crystal  case  method  remark  ¹⁷O quadrupole coupling C_Q (eQV_zz/h) [MHz]
amorphous InGaZnO4  O atom (bonded to 3 In and 1 Ga; 3.05 Å from the defect) at an O vacancy holding one H (charge -1; as H on metal; the missing O was bonded to 1 In and 3 Zn; nearest metals In at 1.4 Å, Zn at 2.2 Å, Zn at 2.4 Å, Zn at 3.0 Å and In at 3.2 Å)  LAK on r2SCAN geometries  such values missed their lab check; a learned potential made the glass; metals trap two of the electrons, and in HSE06 such forms are almost never as stable as charge +1; includes a lasting rearrangement of the glass  -2.59